DFT results

* InAg (P63/mmc, #194): r2SCAN meta-GGA frequency of the lowest Γ-point optical mode (negative values denote imaginary frequencies) 86.98 1/cm
* BeCd2Te3 (P3m1, #156): r2SCAN meta-GGA frequency of the lowest Γ-point optical mode (negative values denote imaginary frequencies) 27.03 1/cm, lattice thermal conductivity at room temperature, averaged over x, y and z 3.863 W/m·K, lattice thermal conductivity perpendicular to the c axis at room temperature 3.815 W/m·K, κL along the c axis at room temperature 3.959 W/m·K, direction-averaged lattice contribution to the thermal conductivity at room temperature with every element isotopically pure 3.939 W/m·K
* ZrO2 (C2/m, #12), same cell size and shape as SnO2: r2SCAN meta-GGA frequency of the lowest Γ-point optical mode (negative values denote imaginary frequencies) 90.95 1/cm, ε∞ (isotropic average) 3.992, polarization-averaged long-wavelength refractive index 1.998 [measured: unstrained ZrO2 (phase not stated): electronic permittivity 4.8 (refractive index squared), refractive index 2.1 (at 633 nm)]
* Na2TlInI4 (P2/m, #10): DFT (PBEsol) frequency of the lowest Γ-point optical mode (negative values denote imaginary frequencies) 23.64 1/cm, ε∞ (isotropic average) 4.875, polarization-averaged long-wavelength refractive index 2.208
* delafossite ScCuO2 (R-3m): DFT (PBEsol) frequency of the lowest Γ-point optical mode (negative values denote imaginary frequencies) 131.6 1/cm, lattice thermal conductivity at room temperature, averaged over x, y and z 15.70 W/m·K, lattice thermal conductivity perpendicular to the c axis at room temperature 14.81 W/m·K, κL along the c axis at room temperature 17.46 W/m·K, direction-averaged lattice contribution to the thermal conductivity at room temperature with every element isotopically pure 15.88 W/m·K
* Sc3Zn2In (P4/mmm, #123): DFT (PBEsol) frequency of the lowest Γ-point optical mode (negative values denote imaginary frequencies) 87.52 1/cm, phonon-induced electrical resistivity parallel to the basal plane at room temperature 28.68 μΩ·cm, phonon-limited resistivity along the c axis at room temperature 55.80 μΩ·cm, electron-phonon coupling strength λ 0.208, 300 K electron mean free path 5.290 nm
* SrCaHf2N4 (P4mm): r2SCAN+D3(BJ)-ATM frequency of the lowest Γ-point optical mode (negative values denote imaginary frequencies) -55.59 1/cm, ε∞ (isotropic average) 6.013, polarization-averaged long-wavelength refractive index 2.452
* TaNbCu3Al3 (P4mm): DFT (PBEsol) frequency of the lowest Γ-point optical mode (negative values denote imaginary frequencies) 113.2 1/cm
* ZnHg5Se4Te2 (P3m1): optPBE-vdW frequency of the lowest Γ-point optical mode (negative values denote imaginary frequencies) 11.97 1/cm
* BaIrF6 (R-3m, #166), biaxially strained by +0.75% in the (11-20) plane: r2SCAN meta-GGA (remark: doubtful: the cells may be in different spin or electronic states, so their differences needn't come from the stated change) frequency of the lowest Γ-point optical mode (negative values denote imaginary frequencies) -350.4 1/cm
* ScTaP2 (R-3m): optB88-vdW frequency of the lowest Γ-point optical mode (negative values denote imaginary frequencies) 124.4 1/cm
* Ca2Rh2Ag (Immm): PET-OMAD-S (machine-learned potential) frequency of the lowest Γ-point optical mode (negative values denote imaginary frequencies) 78.30 1/cm
* Li2ZnSiS4 (Pmn21, #31): DFT (PBEsol) frequency of the lowest Γ-point optical mode (negative values denote imaginary frequencies) 72.10 1/cm, ε∞ (isotropic average) 4.780, polarization-averaged long-wavelength refractive index 2.186
* Ti4N (Cmmm, #65): r2SCAN meta-GGA frequency of the lowest Γ-point optical mode (negative values denote imaginary frequencies) 72.85 1/cm
* Y2MnCo2 (Immm, #71): HSE06 hybrid DFT (remark: doubtful) frequency of the lowest Γ-point optical mode (negative values denote imaginary frequencies) -202.3 1/cm
* Cs3CuF6 (P-1, #2), external pressure of 2 GPa: r2SCAN meta-GGA frequency of the lowest Γ-point optical mode (negative values denote imaginary frequencies) 35.09 1/cm
* RhGe2 (I4/mcm, #140): PET-OMAD-S (machine-learned potential) frequency of the lowest Γ-point optical mode (negative values denote imaginary frequencies) 72.77 1/cm
* Ba2AuIn3 (Cm, #8): CHGNet 0.3.0 (machine-learned potential) frequency of the lowest Γ-point optical mode (negative values denote imaginary frequencies) 24.19 1/cm
* Sc2SnAs (R-3m, #166): DFT (PBEsol) frequency of the lowest Γ-point optical mode (negative values denote imaginary frequencies) 103.9 1/cm
* Ni2Cu2Al (I4/mmm, #139): r2SCAN meta-GGA frequency of the lowest Γ-point optical mode (negative values denote imaginary frequencies) 164.2 1/cm
* ilmenite MnIrO3: r2SCAN meta-GGA (remark: not the ground state) frequency of the lowest Γ-point optical mode (negative values denote imaginary frequencies) 153.5 1/cm
* In3Ga2As4Sb (R3m, #160): r2SCAN meta-GGA frequency of the lowest Γ-point optical mode (negative values denote imaginary frequencies) 29.65 1/cm, lattice thermal conductivity at room temperature, averaged over x, y and z 8.917 W/m·K, lattice thermal conductivity perpendicular to the c axis at room temperature 10.39 W/m·K, direction-averaged lattice contribution to the thermal conductivity at room temperature with every element isotopically pure 8.965 W/m·K
* MgCd3O4 (P-43m), -0.75% uniaxial strain along [110]: r2SCAN meta-GGA frequency of the lowest Γ-point optical mode (negative values denote imaginary frequencies) 78.63 1/cm
* BaSrMgMoO6 (F-43m), at 5 GPa: r2SCAN meta-GGA frequency of the lowest Γ-point optical mode (negative values denote imaginary frequencies) 10.63 1/cm, ε∞ (isotropic average) 4.512, polarization-averaged long-wavelength refractive index 2.124, birefringence Δn (ne − no) 0.000
* Ba2ZnSeO6 (Fm-3m, #225): GAM frequency of the lowest Γ-point optical mode (negative values denote imaginary frequencies) 75.83 1/cm
* BaIrNiCu (R3m), +0.8% biaxial strain in the (0001) plane: PET-OMat-S (machine-learned potential) frequency of the lowest Γ-point optical mode (negative values denote imaginary frequencies) 48.40 1/cm
* Cd2Fe3Si (R-3m, #166), biaxially strained by +1.6% in the (0001) plane: DFT (PBEsol) frequency of the lowest Γ-point optical mode (negative values denote imaginary frequencies) 121.3 1/cm
* Sn3TeSe8 (R-3m, #166): HSE06+D3(BJ) frequency of the lowest Γ-point optical mode (negative values denote imaginary frequencies) 53.12 1/cm
* CdHg2Zn2S5 (I-4m2, #119), same cell size and shape as CdHg2Zn2Se5: MACE-MPA-0 (machine-learned potential) frequency of the lowest Γ-point optical mode (negative values denote imaginary frequencies) 21.00 1/cm
* CaReF6 (R-3), -2% biaxial strain in the (11-20) plane: DFT (PBEsol) frequency of the lowest Γ-point optical mode (negative values denote imaginary frequencies) 38.00 1/cm
* rhombohedral double perovskite Ba2BiSbO6: HSE06 hybrid DFT frequency of the lowest Γ-point optical mode (negative values denote imaginary frequencies) 22.43 1/cm
* ZnIn2Se4 (R3m, #160): SevenNet-l3i5+D3(BJ) (machine-learned potential) frequency of the lowest Γ-point optical mode (negative values denote imaginary frequencies) 18.64 1/cm